Calculated properties

compound	symmetry	case	functional	remark	result
HgZnS2	No. 156	-	GGA-PBE	-	elastic constant C44 18.16 GPa; Poisson's ratio (Hill average) 0.337; longitudinal speed of sound in a polycrystal 3.818 km/s; transverse speed of sound in a polycrystal 1.893 km/s; elastic Debye temperature 220.9 K
Ag3CuCl2Br2	R-3m	at 2 GPa	PW91	doubtful: the gap is so narrow that the bands may be crossed or inverted	theoretical smallest direct gap 0.117 eV